Simulation summary

r²SCAN gives substitutional cobalt on the calcium site (CoCa) in Ta<sub>2</sub>Ca<sub>2</sub>O<sub>7</sub> (Fd-3m) (1 in every 8 substituted) a net spin magnetic moment per cell of 3 μB and a maximum local spin moment of 2.510 μB.

TASK predicts that substitutional cadmium on the indium site (CdIn) in InSc<sub>2</sub>YN<sub>4</sub> (Cmmm) (1 in every 6 substituted) has a net spin magnetic moment per cell of 1 μB and a maximum local spin moment of 0.130 μB.

rVV10 gives substitutional tin on the molybdenum site (SnMo) in hexagonal MoTe<sub>2</sub> (1 in every 8 substituted) (remark: doubtful) a net spin magnetic moment per cell of 0.278 μB and a maximum local spin moment of 0.178 μB.

GGA-PBEsol predicts that substitutional bismuth on the tellurium site (BiTe) (site 3 of 3) in Ag<sub>2</sub>BaSiSTe<sub>3</sub> (P1) (Bi doping level: 8.33%) (remark: doubtful: the moment doesn't fit the electron count, so bands are partly filled on this k-mesh) has a net spin magnetic moment per cell of 0.705 μB and a maximum local spin moment of 0.111 μB.